Calculated properties

crystal	case	functional	remark	doping energy per Ba atom, rock-salt BaO source and m-HfO2 sink [eV per Ba]	magnitude of the doping-induced change in the vacuum-level step [eV]
slab model of the monoclinic HfO2 (001) surface (P21/c, free-standing, 6 cation layers)	Ba-doped on Hf sites in a 2×1 cell, 1 Ba and 1 O vacancy per 53 Å² cell, bare, dopants in the middle layers	r2SCAN on r2SCAN+rVV10 geometries	not checked against measurements	2.304	0.11